Compound	Case	Theory	Remark	XPS binding-energy shift of Si 2p from the same atom's defect-free value [eV]
SiO2 layer on the 4H-SiC(1-100) surface	Si atom (bonded to 2 O at 1.66 to 1.73 Å and 1 C at 1.99 Å; 2.7 Å from the defect's centre; 1.4 Å into the amorphous SiO2 from the interface) at interstitial C (charge -1; spin moment 1 μB; 0.9 Å into the 4H-SiC from the interface) in a stack	r²SCAN ΔSCF on HSE06 geometries	atoms' shifts narrowly missed their lab check; one small model of the interface; the mean of any spin-split line; includes a wider rearrangement of the stack; atoms move off their sites; the frozen core made Si's shifts 12% too large in test molecules	-2.00